Calculated properties

At the the learned potential PET-OMATPES, at its own relaxed structure and not DFT's level, Ba3FeO4 [R-3c] shows a MLIP-relaxed volume of 18.78 A^3/atom, an E_f (MLIP energies, MLIP-relaxed geometries) of -2.555 eV per atom and a formation energy with respect to competing phases, with relaxations and energies from the same ML interatomic potential of -30 meV atom⁻¹. According to the learned potential PET-OMATPES, at its own relaxed structure and not DFT's, YFe4N4 [I4/m, no. 87] has a MLIP-relaxed volume of 10.61 A^3/atom, an E_f (MLIP energies, MLIP-relaxed geometries) of -0.394 eV per atom and a formation energy with respect to competing phases, with relaxations and energies from the same ML interatomic potential of 88 meV atom⁻¹.